Computed values

H2 adsorbed on Rh(211) precovered with 15.0 H per nm², 1.07 nm² cell
functional: optB88-vdW//rev-vdW-DF2
remark: a rough estimate, and no saddle
energy barrier for the molecule to penetrate the adlayer, relative to the gas phase: 0.17 eV

NbCl5 adsorbed on Si-terminated NbSi2(10-12) precovered with 6.5 CH3 per nm², 1.53 nm² cell
functional: RPBE//rev-vdW-DF2
remark: may include a further rebuilding of the surface; a rough estimate, and no saddle; the path's top lies elsewhere
energy barrier for the molecule to penetrate the adlayer, relative to the gas phase: 2.89 eV

Ru(EtCp)(dmpd) adsorbed on Ru(10-15) precovered with 5.9 NH per nm², 1.69 nm² cell, dmpd: 2,4-dimethylpentadienyl
functional: RPBE//rev-vdW-DF2
remark: the search may have missed a lower arrangement of the layer; a rough estimate, and no saddle; the path's top lies elsewhere
energy barrier for the molecule to penetrate the adlayer, relative to the gas phase: 3.64 eV

Ti(CH₃)Cl₃ on Si-terminated C54 TiSi₂(111) with a preadsorbed hydrogen density of 17.6 × 10¹⁴ atoms/cm², 1.36 nm² cell
functional: RPBE//rev-vdW-DF2
remark: the layer has a lower arrangement that the search missed; the search may have missed a lower arrangement of the layer; may include a further rebuilding of the surface; a rough estimate, and no saddle; the path's top lies elsewhere
energy barrier for the molecule to penetrate the adlayer, relative to the gas phase: 1.51 eV

SiH2Cl2 adsorbed on Si-terminated Mo3Si(110) precovered with 8.9 Cl per nm², 1.35 nm² cell
functional: rev-vdW-DF2
remark: a rough estimate, and no saddle; the path's top lies elsewhere
energy barrier for the molecule to penetrate the adlayer, relative to the gas phase: 1.75 eV

MoBr4 adsorbed on Si-terminated tetragonal MoSi2(112) precovered with 6.5 CH3 per nm², 1.24 nm² cell
functional: RPBE//rev-vdW-DF2
remark: the layer has a lower arrangement that the search missed; may include a further rebuilding of the surface; a rough estimate, and no saddle; the path's top lies elsewhere
energy barrier for the molecule to penetrate the adlayer, relative to the gas phase: 2.19 eV

Al(CH₃)₃* on Al/Ir-terminated IrAl(110) precovered with 7.8 CH₃/nm², 1.02 nm² cell
functional: RPBE//rev-vdW-DF2
remark: a rough estimate, and no saddle; the path's top lies elsewhere
energy barrier for the molecule to penetrate the adlayer, relative to the gas phase: 3.64 eV

Ni(CH₂CHCH₂)₂* on CH₃-precovered Ni-terminated δ-Ni₂Si(100) (cell axes ordered b < a < c, 6.7 CH₃ per nm²), 1.05 nm² cell
functional: rev-vdW-DF2
remark: a rough estimate, and no saddle; the path's top lies elsewhere
energy barrier for the molecule to penetrate the adlayer, relative to the gas phase: 1.01 eV

Sc(acac)3 adsorbed on Al/Sc-terminated Al3Sc(111) precovered with 2.5 CH3CH(CH2)CH3 per nm², 2.03 nm² cell, acac: acetylacetonate
functional: RPBE//rev-vdW-DF2
remark: a rough estimate, and no saddle
energy barrier for the molecule to penetrate the adlayer, relative to the gas phase: 0.68 eV